ordered MgZr0.5Ti0.5O3 in R3, biaxially strained by +3% in the (11-20) plane / HSE06+BSE / binding energy of the lowest direct exciton: 1.139 eV / energy of the lowest bright exciton: 4.391 eV / onset of strong absorption (10 per μm): 4.350 eV / reflectance at 589 nm: 14.21 % / refractive index at 589 nm: 2.210
NbWZr2S8 in P3m1, at 0.5 GPa / rVV10 / volume: 21 Å³/atom
ordered La3In0.5Ga0.5 in P-6m2 / HSE / density of states within about 0.2 eV of the Fermi level: 0.922 states/eV per atom
TiMgBr6 in R-3 / r²SCAN / elastic constant C13: 17.27 GPa / elastic constant C33: 61.28 GPa / elastic constant C44: 21.48 GPa / Poisson's ratio (Hill average): 0.207 / longitudinal speed of sound in a polycrystal: 3.499 km/s / transverse speed of sound in a polycrystal: 2.126 km/s
Co3Pt2Mn in C2/m / GGA-PBEsol / largest spin moment on one atom: 2.867 μB
Ir6CrV in P4/mmm / r²SCAN / net magnetic moment: 0.2 μB/atom
Ba2ZnMoO6 in Fm-3m / AM05 / calculated band gap: 2.4 eV
Al2InSc4N7 in R-3m / HSE / calculated band gap: 1.8 eV
Pt4CoFe3 in C2/m / r²SCAN / net magnetic moment: 1.6 μB/atom
TiSnPtS6 in R3 / TASK (remark: doubtful) / mean electron effective mass: 1.32 m_e
ferroelectric LiTaO3 in R3c, +3.38% shear strain between [0001] and [11-20] / SOGGA / mean electron effective mass: 0.85 m_e
Rn in Fm-3m, started as R-3m / BEEF-vdW / energy relative to the fcc structure: -0.01 meV/atom / Poisson's ratio (Hill average): 0.311
Cr2Mo3 in P4/mmm, uniaxially strained by +1.2% along [001] / r²SCAN / lattice constant a: 3.026 Å / lattice constant c: 15.35 Å / density: 9.257 g/cm³ / mean distance to the nearest neighbour: 2.624 Å / shortest distance from Mo to its first shell of neighbours: 2.614 Å / longest distance from Mo to its first shell of neighbours: 3.296 Å
PbSnCs2Se6 in P1, biaxially strained by -2% in the (001) plane / HSE (remark: doubtful: it relaxed to a cell whose proportions differ from the given one's by over 8%) / mean electron effective mass: 0.66 m_e
Sc2Pb3O6 in I4/mmm / DD-RSH-CAM / calculated smallest direct gap: 2.513 eV
NiPdPt2Sc4 in R-3m, under 8 GPa / r²SCAN / lattice constant a: 4.530 Å / lattice constant c: 22.18 Å / density: 9.290 g/cm³ / mean distance to the nearest neighbour: 2.731 Å / shortest distance from Sc to its first shell of neighbours: 2.719 Å / longest distance from Sc to its first shell of neighbours: 3.200 Å